Calculated properties

| Formula | Space group | Theory | Remark | E(lowest non-FM order) − E(FM) [meV per magnetic atom] |
|---|---|---|---|---|
| Ti<sub>7</sub>Mn<sub>2</sub>Cu<sub>3</sub>O<sub>2</sub> | Imma, orthorhombic | DFT-r2SCAN | - | -118 |
| BaCa<sub>2</sub>LaMnFeNb<sub>2</sub>O<sub>12</sub> | Cc, monoclinic | DFT-r2SCAN | - | -159 |
| LuCuO<sub>3</sub> | Pnma, orthorhombic | r2SCAN+U | - | -262 |
| MgNiO<sub>2</sub> | Pnnm, orthorhombic | r2SCAN+U | - | -59 |
| Ni2FeCrO5 | C2/m | r2SCAN+U | - | -110 |
| GdIBr | R3m | r2SCAN+rVV10 | the magnetic order is undecided | 0.0 |
| CuFeRh<sub>2</sub>O<sub>5</sub> | P-6m2, hexagonal | r2SCAN+U | - | -295 |
| Ti3Mn3SnGe2 | P-62m | DFT-r2SCAN | - | 145 |
| Cu<sub>4</sub>VO<sub>4</sub> | P2<sub>1</sub>/m, monoclinic | r2SCAN+U | - | -75 |
| CuFeHf<sub>2</sub>O<sub>6</sub> | P2<sub>1</sub>/c, monoclinic | r2SCAN+U | - | -139 |
| Mn<sub>3</sub>O<sub>2</sub>Te | Ibam, orthorhombic | DFT-r2SCAN | - | -191 |
| MnFeCo<sub>2</sub>Al<sub>3</sub> | I4mm, tetragonal | DFT-r2SCAN | - | -21 |
| Mg<sub>7</sub>NiMn<sub>6</sub>O<sub>14</sub> | R-3, rhombohedral | r2SCAN+U | - | -32 |
| Mn<sub>2</sub>VO<sub>5</sub> | C2/c, monoclinic | r2SCAN+U | - | -12.5 |
| CoPd<sub>5</sub>Pb<sub>2</sub>Bi<sub>2</sub>Se<sub>4</sub> | C2, monoclinic | DFT-r2SCAN | - | 5 |
| Mn<sub>2</sub>Ni<sub>2</sub>SiSb | I-42d, tetragonal | DFT-r2SCAN | - | 180 |
| MnPdPt | Pmmm, orthorhombic | DFT-r2SCAN | - | -135 |
| Ni3InIO8 | R-3m | r2SCAN+U | - | -4 |
| Co<sub>2</sub>GeAs | P-6m2, hexagonal | DFT-r2SCAN | the magnetic order is undecided | -1.1 |
| BaBiMnFeO5 | P4/nmm | DFT-r2SCAN | - | -307 |
| Mn2CoZn | P4/mmm | DFT-r2SCAN | - | -15 |
| CuNi2CrO6 | P21/m | r2SCAN+U | - | -36.7 |
| Co<sub>2</sub>Pd<sub>3</sub>Zn<sub>4</sub> | I4/mmm, tetragonal | DFT-r2SCAN | the magnetic order is undecided | 0.0 |
| NiFe2O4 | Ima2 | r2SCAN+U | - | -183 |
| Ru<sub>2</sub>VO<sub>4</sub>F<sub>2</sub> | Pmn2<sub>1</sub>, orthorhombic | r2SCAN+U | - | -23 |
| Mn<sub>2</sub>Fe<sub>4</sub>O<sub>9</sub> | C2/c, monoclinic | r2SCAN+U | - | -187.5 |
| Ni<sub>7</sub>O<sub>8</sub> | C2/m, monoclinic | r2SCAN+U | - | -51 |
| CuO | C2/c, monoclinic | r2SCAN+U+rVV10 | - | -70 |
| Ga<sub>2</sub>IrO<sub>6</sub> | P312, trigonal | DFT-r2SCAN | - | -126 |
| TaMoCo4ZnGa | P4/mmm | DFT-r2SCAN | - | 100 |
| Ni<sub>2</sub>WO<sub>5</sub> | P-1, triclinic | r2SCAN+U | - | -30 |
| CrOsO<sub>4</sub> | P2/c, monoclinic | r2SCAN+U | - | -55.4 |